Computed values

At the r²SCAN+rVV10 with HSE06 band edges level, a vacant Cu site in Cu$_{2}$CdGeTe$_{2}$Se$_{2}$ [Fmm2, orthorhombic] (in the growth that favours it most) shows a formation energy with the Fermi level at midgap of 0.05 eV.
According to r²SCAN, the (100) surface of SrPdF4 [I4/mcm] (ending in 2 F over SrPd, from the bulk band edges) has an ionization potential (IP) of 6.54 eV.
According to r²SCAN, the (110) surface plane of Au$_{2}$P$_{3}$ [C2/m, monoclinic] (terminated by half a plane of Au over Au and P) has an outward displacement of the outermost Au atoms relative to the slab centre of -1.10 Å.
At the r²SCAN+U level, the (100) surface plane of MnV$_{2}$O$_{6}$ [C2/c, monoclinic] (terminated by O over O, V and O) shows an outward displacement of the outermost O atoms relative to the slab centre of 0.05 Å.
According to r²SCAN, the (100) surface plane of CsCl-type RuSi [Pm$\bar{3}$m, cubic] (terminated by half a plane of Si over Ru) has a workfunction of 4.67 eV.
At the r²SCAN level, the (001) surface of Gd3CoNi [C2/m] (ending in Gd over Gd and Co) shows a workfunction of 3.19 eV.
According to r²SCAN, the (011) surface plane of Fe$_{2}$CoAl [Immm, orthorhombic] (terminated by Al over Fe) has a workfunction of 4.22 eV.
At the r²SCAN with HSE06 band edges level, interstitial Si in BeSiP2 [I-42d] (in the growth that favours it most) (remark: further charges may be stable) shows a formation energy with the Fermi level at midgap of 4.32 eV.
At the r²SCAN with HSE06 band edges level, S on the O site in Y$_{6}$SeO$_{12}$ [R$\bar{3}$, rhombohedral] (site 18f at 0.04 0.18 0.89) (remark: further charges may be stable) shows a no. of unpaired electrons for defect charge +3 of 1, a no. of unpaired electrons for defect charge +2 of 0.00 and a no. of unpaired electrons for defect charge 0 of 0.00.
According to r²SCAN with HSE06 band edges, a vacant Pt site in Na$_{2}$PtSe$_{2}$ [Cmc2$_{1}$, orthorhombic] (remark: further charges may be stable) has a no. of unpaired electrons for defect charge 0 of 0.00, a no. of unpaired electrons for defect charge -1 of 1 and a no. of unpaired electrons for defect charge -2 of 0.00.
According to r²SCAN with HSE06 band edges, Fe on Mg's site in MgSeO3 [Pnma] has a zero-phonon line energy E$_{ZPL}$ for capture of an electron by the defect with charge +1 of 3.73 eV, a reorganisation energy λ for electron capture by a centre of charge +1 of 0.85 eV, an average phonon energy for electron capture in charge state +1 of 65 meV, a lower bound on the Huang–Rhys factor S for electron capture in charge state +1 of 13.2, a classical nonradiative multiphonon (NMP) barrier for electron capture in charge state +1 of 2.42 eV and an emission peak energy for radiative electron capture in charge state +1 of 2.88 eV.
According to r²SCAN with HSE06 band edges, La on the Sr site in double perovskite Sr$_{2}$ZnWO$_{6}$ [P2$_{1}$/c, monoclinic] (remark: further charges may be stable; The perfect crystal gains by a distortion that a defect or a carrier set off in another calculation, so it is probably unstable at 0 K, and these numbers are for the undistorted form) has a zero-phonon line energy E$_{ZPL}$ for capture of a hole by the defect with charge 0 of 3.72 eV, a reorganization energy for hole capture by the q = 0 defect of 0.89 eV, a mean energy of the phonons coupled to hole capture by a centre of charge 0 of 76 meV, a lower-bound Huang-Rhys factor for capture of a hole by the defect with charge 0 of 11.6, a classical nonradiative hole-trapping barrier (defect charge 0 before capture) of 2.26 eV and an E$_{em}$ (radiative h⁺ capture, initial charge 0) of 2.83 eV.
At the HSE06 level, the (100) surface plane of YAgTe$_{2}$ [P$\bar{4}$2$_{1}$m, tetragonal] (terminated by Te over YAg, from the bulk band edges) shows an electron affinity (EA) of 4.42 eV.
At the r²SCAN level, the (10-14) surface of Be2(BO3)F [R-3c] (ending in O over Be, from the bulk band edges) shows an ionization potential (IP) of 8.53 eV.
At the r²SCAN with HSE06 band edges level, a vacant O site in Au$_{2}$O$_{3}$ [Fdd2, orthorhombic] (site 8a at 0 0 0.06) shows an acceptor ionization energy (−/0) of 1.95 eV and an acceptor level (−/0) below E$_{c}$ of 0.56 eV.
At the r²SCAN+rVV10 with HSE06 band edges level, a vacant Se site in KLi$_{2}$AsSe$_{4}$ [I$\bar{4}$2m, tetragonal] (in the growth that favours it most) (remark: further charges may be stable) shows a formation energy with the Fermi level at midgap of 0.74 eV.